DFT results

LuTa3O9 (space group Pnma)
functional: r2SCAN
Lu root mean square displacement (1D RMSD) at 0 K: 0.031 angstrom
Ta root mean square displacement (1D RMSD) at 0 K: 0.026 angstrom
O root mean square displacement (1D RMSD) at 0 K: 0.053 angstrom

SrAgSeF (space group P4/nmm)
functional: r2SCAN
Ag root mean square displacement (1D RMSD) at 0 K: 0.051 angstrom
Sr root mean square displacement (1D RMSD) at 0 K: 0.043 angstrom
Se root mean square displacement (1D RMSD) at 0 K: 0.044 angstrom
F root mean square displacement (1D RMSD) at 0 K: 0.063 angstrom